A neutral vacancy on the Pt sublattice (5-fold site) in tetragonal AuBa$_{2}$Ga$_{4}$Pt$_{3}$ [P$\bar{4}$m2, no. 115] (30-atom cell, from the pure elements) was studied in MACE-MPA-0 (machine-learned potential), where its formation energy E$_{f}$ equals 2.06 eV. Within MACE-MPA-0 (machine-learned potential), MgHgS2 [Cm] is found to have a volume per atom of 25.1 Å³ per atom. monoclinic Ge$_{3}$PbSSeTe$_{2}$ [Cm, no. 8] was studied in HISS, where its calculated energy band gap equals 0.86 eV. tetragonal Fe$_{2}$GaPdPtSi [P4mm, no. 99] was studied in PBEsol+DMFT, where its largest lasting magnetic moment of any d shell in the paramagnetic regime equals 1.940 Bohr magnetons and its maximum instantaneous local moment of a d shell equals 2.377 Bohr magnetons.